Computed values

monoclinic GaTe in C2/m
functional: vdW-DF3-opt2
magnetic moment per atom: 0.00 μB/atom

trigonal Ba₇SnTa₁₆O₄₈ in P3̄1m, no. 162
functional: r2SCANh
magnetic moment per atom: 0.00 μB/atom

orthorhombic CdBeSe₂ in Pna2₁, no. 33
functional: r²SCAN
magnetic moment per atom: 0.00 μB/atom

Cu2Ga2TeSe3 in C2
functional: HSE06
magnetic moment per atom: 0.00 μB/atom

triclinic La₂₇RhPt₁₇ in P1, no. 1
functional: r²SCAN
magnetic moment per atom: 0.00 μB/atom

tetragonal Cr₂NbO₆ in P4₂/mnm, no. 136
functional: r2SCAN+U
magnetic moment per atom: 0.56 μB/atom

tetragonal ordered Zr₀.₅Ti₁.₅Ge in I4mm, no. 107
functional: r²SCAN
magnetic moment per atom: 0.00 μB/atom

LiMgBN2 in I-4m2
functional: r²SCAN
magnetic moment per atom: 0.00 μB/atom

LaVGe3 in P63/mmc
functional: r²SCAN
magnetic moment per atom: 0.00 μB/atom

trigonal ZnGeTeO₆ in P312, no. 149
functional: r²SCAN
magnetic moment per atom: 0.00 μB/atom

cubic ordered HgTe₀.₈₇₅Se₀.₁₂₅ in F4̄3m, no. 216
functional: r2SCAN+rVV10
magnetic moment per atom: 0.00 μB/atom

tetragonal Ag₂HgSiSe₄ in I4̄2m, no. 121
functional: r²SCAN
magnetic moment per atom: 0.00 μB/atom

rhombohedral Hf₃MoC₄ in R3̄m, no. 166
functional: r²SCAN
magnetic moment per atom: 0.00 μB/atom

rhombohedral Ga₇AlRh₈F₄₈ in R3̄, no. 148
functional: r2SCAN0
magnetic moment per atom: 0.00 μB/atom

monoclinic ErBiCl₆ in C2, no. 5
functional: HSE06+D3
remark: 4f moments left out
magnetic moment per atom: 0.00 μB/atom

monoclinic SrTmF₅ in C2/c, no. 15
functional: r²SCAN
remark: 4f moments left out
magnetic moment per atom: 0.00 μB/atom

orthorhombic MgV₂O₅ in Cmcm, no. 63
functional: r2SCAN+U
magnetic moment per atom: 0.00 μB/atom

weberite-type Ag₂ZnAlF₇
functional: r2SCAN+rVV10
magnetic moment per atom: 0.00 μB/atom

Pb3SiO5 in P21
functional: HSE06
magnetic moment per atom: 0.00 μB/atom

cubic PmAu₅ in F4̄3m, no. 216
functional: r²SCAN
remark: 4f moments left out
magnetic moment per atom: 0.00 μB/atom

alpha-GaO(OH) in Pnma
functional: r2SCAN+rVV10
magnetic moment per atom: 0.00 μB/atom

monoclinic Sr₂PbTeO₆ in C2/m, no. 12
functional: HSE06
magnetic moment per atom: 0.00 μB/atom

hexagonal Hf₂TiN in P6₃/mmc, no. 194
functional: r²SCAN
magnetic moment per atom: 0.00 μB/atom

hexagonal CsSc(SeO₃)₂ in P6₃, no. 173
functional: r2SCAN+rVV10
magnetic moment per atom: 0.00 μB/atom